{"formula": "TiMnSi", "sg": "Pnma", "xc": "DFT-r2SCAN", "maximum local moment m_max [μ_B]": 2.90, "saturation magnetisation μ_0M_s [T]": 0.00, "magnitude of the spin polarization at the Fermi level [%]": 0.00, "E(lowest non-FM order) − E(FM) [meV per magnetic atom]": -81}